DFT results

HSE06 run on CoS6Ti3 in #148, neutral point defect Va_S, 30-atom cell, μi = μi(pure element) (remark: doubtful: it includes the strain energy of another functional's geometry) finished: E_form = 2.84 eV
r2SCAN run on RbTlI2 in R3m, Hg substituting for Tl, 1 in 7 finished: substitution energy E_sub = 1.78 eV
PBEsol+SOC run on Pb2AlNbO6 in Fm-3m, Bi substituting for Pb, 1 in 8 (remark: doubtful: the moment doesn't fit the electron count, so bands are partly filled on this k-mesh) finished: M_tot per cell = 0.893 Bohr magnetons, highest spin magnetic moment among all atomic sites = 0.497 Bohr magnetons, largest absolute orbital contribution to an atom's magnetic moment = 0.023 Bohr magnetons
MACE-MPA-0 (machine-learned potential) run on C4Ti2VW in #12 finished: V/N = 9.8 A^3/atom
HSE06 run on HgK2Se4Sn in #121, neutral point defect Va_K, 32-atom supercell finished: calculated widest band gap in the vicinity of the Fermi level = 2.399 eV, calculated energy of the lowest unoccupied state relative to the highest occupied state = 0.000 eV [experiment: undoped HgK2Se4Sn (tetragonal): band gap = 2.01 eV]
PET-OMat-S (machine-learned potential) run on (0 0 1) Au6CuIn2 surface in #136, 6.0 Å thin film finished: surface energy σ = 0.80 J/m2
r2SCAN run on GaNb2Zn3 in #166, point defect Zr_Nb, substitution level 1/8 finished: substitution energy E_sub = -0.31 eV
PBEsol run on (10-10) CrRh2 surface in #194, 9.2 Å thin film (remark: doubtful) finished: mean nearest-neighbour (NN) spacing = 2.463 angstrom, film thickness t from the outermost nuclear positions = 8.162 angstrom, closest atom–atom distance = 2.422 angstrom